Computed values

| formula | space group | system | method | remark | result |
|---|---|---|---|---|---|
| Fe4CoNi5 | P4/mmm | - | PBEsol | - | density of electronic states g(E) within roughly 0.2 eV on either side of the Fermi level 0.716 states/eV per atom; spin polarization near EF -37.59 %; maximum local spin moment 2.481 μB |
| FeSbSe₄ | - | nanosheet | r2SCAN | not the ground state | total magnetic moment per atom 0.39 μB/atom |
| hexagonal PdCoSi | P6̄2m | - | vdW-DF | doubtful: it includes the strain energy of another functional's geometry | heat of formation -0.22 eV atom⁻¹ |
| tetragonal La₂TiScO₆ | P4/mmm | - | PBEsol | - | heat of formation -3.37 eV atom⁻¹ |
| orthorhombic MgAg₂SiTe₄ | Fmm2 | - | PBEsol+D3(BJ) | doubtful: it includes the strain energy of another functional's geometry | energy relative to the I4̄ ordering 6.947 meV/atom |
| tantalum disulphide | - | nanosheet | r2SCAN+SOC | - | density of electronic states g(E) within roughly 0.2 eV on either side of the Fermi level 0.529 states/eV per atom; in-plane ⟨Y2D⟩ 96.28 N/m |
| tetragonal ordered Hf₀.₂₅Zr₀.₇₅O₂ | P4̄2m | - | PBE | - | volume per atom 11.5 Å³/atom |
| hexagonal TiCoGe | P6̄2m | -1.5% equibiaxial strain in (0001) | PBE | - | theoretical bandgap 0.00 eV |